Simulation summary

orthorhombic CuPtLa2Mg4 in #38 | hybrid DFT (HSE06) | density of states N(E) averaged over approximately E_F ± 0.4 eV: 0.473 states/eV per atom
monoclinic Pb8AgCuAu2Ni4 in #12 | MACE-MPA-0 (machine-learned potential) | Hill shear modulus: 22.58 GPa | Young's modulus (Voigt–Reuss–Hill average): 60.15 GPa | maximum phonon frequency at Γ (simulation cell): 171.4 cm^-1 | formation energy referenced to the P2/m phases of Ni2AuAgPb4 and Ni2AuCuPb4: 1.820 meV per atom | ν_H: 0.332 | speed of sound (longitudinal, polycrystalline): 2.798 km s⁻¹
hexagonal NbHf5N6 in #187, O substitutional on N (site 3 of 3), 1 in 24 | DFT (r2SCAN) | density of states N(E) averaged over approximately E_F ± 0.4 eV: 0.260 states/eV per atom
orthorhombic ZrY3As4 in #65, Bi substitutional on As (next to 4 Y and 2 Zr), 1 in 16 | MS0 (remark: doubtful: it includes the strain energy of another functional's geometry) | energy of substitution: 1.73 eV
monoclinic Ga2LaSr (010) in #11, 10.8 Å film | rMS-RPBEl | calculated band gap E_g: 0.00 eV
triclinic Mo9Ta2 in #2 | EAM (force field) | lowest zone-center optical phonon frequency (negative if imaginary): 100.9 cm^-1
tetragonal InCuAuPt in #119 | hybrid DFT (HSE06) | density of states N(E) averaged over approximately E_F ± 0.4 eV: 0.244 states/eV per atom
monoclinic VTaCs2Cl12 in #10 | DFT (r2SCAN) (remark: doubtful) | directional harmonic mean hole mass ⟨1/m_h*⟩⁻¹: 3.399 m0
tetragonal AuK5O2Te in #123, neutral Te on the Au site, 36-atom cell | DFT-PBEsol | total spin magnetic moment of the cell: 0.999 μB | largest atomic spin magnetic moment: 0.203 μB
RhCu3 in I4/mmm, Li substituting for Cu (site 1 of 2), 1 in 24 | DFT-PBEsol | density of states N(E) averaged over approximately E_F ± 0.4 eV: 0.867 states/eV per atom
trigonal SrGeTeO6 (11-20) in #149, 10.2 Å film | DFT-PBEsol | surface formation energy: 1.18 J m-2
hexagonal SbSeCl in #186 | DFT (LDA) | calculated maximum gap around the Fermi energy: 0.796 eV | calculated energy separation between the highest filled and lowest empty states: 0.796 eV
tetragonal Cu8Co (001) in #139, 3.6 Å film | MACE-MPA-0 (machine-learned potential) | surface formation energy: 1.51 J m-2
rhombohedral TiRu2PbO6 in #146, Bi substitutional on Pb, 1 in 4 | r2SCAN+rVV10 (remark: doubtful: it includes the strain energy of another functional's geometry) | energy of substitution: 0.31 eV
Co2Ni3Cu2 in I4mm | DFT-PBEsol | calculated band gap E_g: 0.00 eV
monoclinic Bi2Sb2STe5 in #8, neutral Sb monovacancy (site 2 of 2), 30-atom cell | rev-vdW-DF2 | calculated maximum gap around the Fermi energy: 0.527 eV | calculated energy separation between the highest filled and lowest empty states: 0.000 eV
monoclinic Al5TaTi4 in #10 | DFT-PBEsol | density of states N(E) averaged over approximately E_F ± 0.4 eV: 0.792 states/eV per atom
Fe3Al in Immm | EAM (force field) | atomic volume: 12.5 Å³ per atom
monoclinic AlGa2In3As6 in #6, neutral In monovacancy (site 1 of 3), 24-atom cell | DFT-PBEsol | calculated energy separation between the highest filled and lowest empty states: 0.000 eV
orthorhombic MoW2Nb2 (010) in #42, 4.5 Å film | DFT (r2SCAN) | work function: 4.53 eV
rhombohedral Co4IrRu2 (11-20) in #160, 3.9 Å film | DFT-PBEsol | density of states N(E) averaged over approximately E_F ± 0.2 eV: 1.682 states/eV per atom | spin polarization near E_F: -30.84 % | largest atomic spin magnetic moment: 1.811 μB
tetragonal In2AgAu6 in #136 | PET-OMAD-S (machine-learned potential) (remark: without LO-TO splitting) | highest-frequency Γ mode without LO–TO splitting: 146 cm^-1
SrZn2As2, (100) film, about 8 Å thick (on the ordered crystal's own axes) | SG4 | ionization potential: 3.58 eV
SnZrNb2S8 in P3m1, neutral S-on-Sn antisite, 48-atom cell | rVV10 | density of states N(E) averaged over approximately E_F ± 0.4 eV: 0.379 states/eV per atom